{"compound": "orthorhombic Cd1 Cs1 Ho1 Te3", "space_group": "Cmcm, orthorhombic", "system": "vacant Cs site", "method": "HSE06 hybrid DFT", "remark": "4f levels left out", "(0/-) thermodynamic transition level above the valence band edge [eV]": 0.05, "(0/-) thermodynamic transition level below the conduction band edge [eV]": 2.15}
{"compound": "2H-MoS2", "space_group": "P63/mmc", "system": "interstitial Ni", "method": "DD-RSH-CAM", "remark": "further charges may be stable", "(2+/+) thermodynamic transition level above the valence band edge [eV]": 0.99, "(2+/+) thermodynamic transition level below the conduction band edge [eV]": 0.48}
{"compound": "orthorhombic Cs2 O4 S1", "space_group": "Pnma, orthorhombic", "system": "vacant O site, Wyckoff 4c, x = 0.44, y = 0.25, z = 0.59", "method": "r2SCAN with HSE06 band edges", "remark": "further charges may be stable; From another starting structure this defect rearranged the whole cell, so a lower form exists, its energies are upper limits, and its levels may be wrong", "(+/0) thermodynamic transition level above the valence band edge [eV]": 1.85, "(+/0) thermodynamic transition level below the conduction band edge [eV]": 5.17}
{"compound": "Ba2NH", "space_group": "R-3m", "system": "Ho on Ba's site", "method": "HSE06 hybrid DFT", "remark": "further charges may be stable; 4f levels left out", "(+/0) thermodynamic transition level above the valence band edge [eV]": 1.98, "(+/0) thermodynamic transition level below the conduction band edge [eV]": 0.00}
{"compound": "monoclinic Ba1 N10 Si7", "space_group": "Pc, monoclinic", "system": "C dopant on a N site, 2a position with (x, y, z) = (0.46, 0.46, 0.15)", "method": "HSE06 hybrid DFT", "(0/-) thermodynamic transition level above the valence band edge [eV]": 1.94, "(0/-) thermodynamic transition level below the conduction band edge [eV]": 3.34}
{"compound": "MgB2C2", "space_group": "Cmce", "system": "B vacancy, site 8f at 0 0.09 0.22", "method": "r2SCAN with HSE06 band edges", "remark": "further charges may be stable", "(3+/2+) thermodynamic transition level above the valence band edge [eV]": 0.73, "(3+/2+) thermodynamic transition level below the conduction band edge [eV]": 1.16, "(2+/0) thermodynamic transition level above the valence band edge [eV]": 0.92, "(2+/0) thermodynamic transition level below the conduction band edge [eV]": 0.97, "(0/-) thermodynamic transition level above the valence band edge [eV]": 0.94, "(0/-) thermodynamic transition level below the conduction band edge [eV]": 0.95}
{"compound": "moganite (SiO2)", "system": "H at an interstitial site", "method": "r2SCAN with HSE06 band edges", "(+/-) thermodynamic transition level above the valence band edge [eV]": 5.03, "(+/-) thermodynamic transition level below the conduction band edge [eV]": 2.74}
{"compound": "triclinic Ge3 Si13", "space_group": "P1, triclinic", "system": "Sb dopant on a Ge site, 1a position with (x, y, z) = (0.5, 0.82, 0.06)", "method": "HSE06 hybrid DFT", "remark": "further charges may be stable", "(+/0) thermodynamic transition level above the valence band edge [eV]": 1.08, "(+/0) thermodynamic transition level below the conduction band edge [eV]": 0.03}
{"compound": "Ba2CaF6", "space_group": "Immm", "system": "F vacancy, site 4h at 0 0.28 0.5", "method": "HSE06 hybrid DFT", "remark": "further charges may be stable", "(+/0) thermodynamic transition level above the valence band edge [eV]": 7.47, "(+/0) thermodynamic transition level below the conduction band edge [eV]": 1.19, "(0/-) thermodynamic transition level above the valence band edge [eV]": 8.31, "(0/-) thermodynamic transition level below the conduction band edge [eV]": 0.34}
{"compound": "BaSrZn2O2Se2", "space_group": "P3m1", "system": "Ba vacancy", "method": "r2SCAN with HSE06 band edges", "(-/2-) thermodynamic transition level above the valence band edge [eV]": 1.12, "(-/2-) thermodynamic transition level below the conduction band edge [eV]": 2.02}
{"compound": "hexagonal La2O3", "space_group": "P-3m1", "system": "Sr on La's site next to a vacancy of O", "method": "HSE06 hybrid DFT", "(+/0) thermodynamic transition level above the valence band edge [eV]": 3.86, "(+/0) thermodynamic transition level below the conduction band edge [eV]": 1.45, "(0/-) thermodynamic transition level above the valence band edge [eV]": 4.35, "(0/-) thermodynamic transition level below the conduction band edge [eV]": 0.96, "(-/3-) thermodynamic transition level above the valence band edge [eV]": 5.17, "(-/3-) thermodynamic transition level below the conduction band edge [eV]": 0.14}
{"compound": "rhombohedral Ge1 In1 Se1", "space_group": "R-3m, rhombohedral", "system": "As dopant on a Se site", "method": "r2SCAN+rVV10 with HSE06 band edges", "(0/-) thermodynamic transition level above the valence band edge [eV]": 0.02, "(0/-) thermodynamic transition level below the conduction band edge [eV]": 0.72}